First-principles data

According to optB88-vdW//rev-vdW-DF2, AlI<sub>3</sub> adsorbed on Al/Cu-terminated θ-CuAl<sub>2</sub> (101) slab (remark: the same calculation in rev-vdW-DF2 missed its lab check on binding energies) has a Gibbs adsorption energy within the harmonic approximation at 200 °C and 10 Pa of -0.66 eV, a Gibbs adsorption energy within the harmonic approximation at 300 °C and 10 Pa of -0.40 eV and a Gibbs adsorption energy within the harmonic approximation at 400 °C and 10 Pa of -0.14 eV.
At the rev-vdW-DF2 level, AlH2(CH3) adsorbed on Al-terminated Ni2Al3(10-11) (remark: this method missed its lab check on binding energies) shows a Gibbs adsorption energy within the harmonic approximation at 200 °C and 10 Pa of -1.01 eV, a Gibbs adsorption energy within the harmonic approximation at 300 °C and 10 Pa of -0.76 eV and a Gibbs adsorption energy within the harmonic approximation at 400 °C and 10 Pa of -0.50 eV.